[DFT (LDA)] BeZnS₂ in Pmn2₁, (010) surface, 14.5 Å film: valence band maximum below the vacuum level = 6.24 eV
[r²SCAN+SOC] NaLuSe2 in R-3m, (11-20) surface, 10.0 Å film: valence band maximum below the vacuum level = 4.91 eV